Calculated properties

Task: estimate the PBEsol result for HfTi2PdNi3P4 (Pm) (in the unit cell of HfTi2PdNi3As4).
Answer: bulk modulus 108 GPa

Q: What does PET-MAD-S 1.6 (machine-learned potential) give for wurtzite HgTe?
A: The bulk modulus is 39 GPa.
In the lab, HgTe (F-43m) shows a bulk modulus of 45.5 GPa.

Task: estimate the PET-MAD-S 1.6 (machine-learned potential) result for Mg3Ag4Al (I4/mmm).
Answer: bulk modulus 75 GPa

Q: What does r²SCAN give for GdOH (R-3m)?
A: The bulk modulus is 110 GPa.